Simulation summary

Crystal & Symmetry & Case & Theory & Formation energy [eV per atom] & measured \\
\hline
Ba3Dy2Ag2O5Te2 & I4/mmm & - & r2SCAN+rVV10 & -2.59 & - \\
SrPb4Te5 & Immm & - & r2SCAN+rVV10 & -0.79 & - \\
stibnite Sb2S3 & - & - & r2SCAN+rVV10 & -0.32 & formation enthalpy -34.656 kcal/mol (antimonite, 298 K) \\
WMoO6 & P-1 & non-spin-polarized & r2SCAN meta-GGA & -2.19 & - \\
CaN4 & Pnma & - & DFT (PBEsol) & -0.31 & - \\
PbP2N4 & Ama2 & - & r2SCAN meta-GGA & -0.41 & - \\
MgNbCoB6 & Pmma & - & DFT (PBEsol) & -0.42 & - \\
HgCd2Te3 & Cmc21 & - & r2SCAN+rVV10 & -0.39 & - \\
InBi3 & R-3m & - & r2SCAN+rVV10 & 0.04 & - \\
GaAl4N5 & R3m & - & r2SCAN meta-GGA & -1.41 & - \\
NaGaTe2 & Cmc2_1 & - & r2SCAN meta-GGA & -0.69 & - \\
HgCdAs2P2 & C2 & - & r2SCAN+rVV10 & -0.07 & - \\